Formula & Space group & Case & Theory & Remark & Result \\
\hline
MnFeNi4Ga2 & P4/mmm, No. 123 & +2% [001] uniaxial strain & HISS & doubtful: it relaxed to a cell whose proportions differ from the given one's by over 8% & N(E) within ~0.2 eV of E_F 0.186 states/eV per atom; near-E_F spin polarization 25.84 %; largest atomic spin magnetic moment 4.197 Bohr magnetons; E_strained − E_unstrained 1.761 meV/atom; tension-positive uniaxial stress 2.640 GPa \\
NbIrGa5 & P4/mmm, No. 123 & P = 15 GPa & DFT (PBEsol) & - & N(E) within ~0.2 eV of E_F 0.434 states/eV per atom \\
Bi3Se4 & R-3m, No. 166 & P = 1 GPa & MS-B86bl & - & N(E) within ~0.2 eV of E_F 0.390 states/eV per atom \\
AgCuSeO4 & I-4, No. 82 & fixed AgCuSO4 cell & DFT (PBEsol) & - & N(E) within ~0.2 eV of E_F 0.207 states/eV per atom \\
Ti2GaC MAX phase & - & +3% (11-20) biaxial strain & DFT (PBEsol) & - & N(E) within ~0.2 eV of E_F 0.343 states/eV per atom; E_strained − E_unstrained 22.38 meV/atom; direction-averaged in-plane stress σ_ip (positive for tension) 9.271 GPa \\
In2S & C2/m, No. 12 & - & DFT (r2SCAN) & - & N(E) within ~0.2 eV of E_F 0.196 states/eV per atom \\
In4AlN4As & I-4m2, No. 119 & - & DFT (r2SCAN) & - & N(E) within ~0.2 eV of E_F 0.117 states/eV per atom \\
Ta4Re & I4/m, No. 87 & - & LAK & - & N(E) within ~0.2 eV of E_F 0.744 states/eV per atom \\